Computed values

Q: What does PBEsol on HSE06 geometries give for Ru on In's site in bixbyite In2O3 in Ia-3 (charge +1, spin 1, on the In site with 6 O at a mean 2.18 Å, about Ci symmetry, nucleus: In with 6 O at 2.12 to 2.22 Å, 3.83 Å from the atom with the most spin, mean of 2 alike) (remark: the isotropic part lacks core polarization)?
A: The indium-115 isotropic HFC constant is 8.61 MHz and the b(¹¹⁵In) (A∥ = a + 2b) is 0.53 MHz.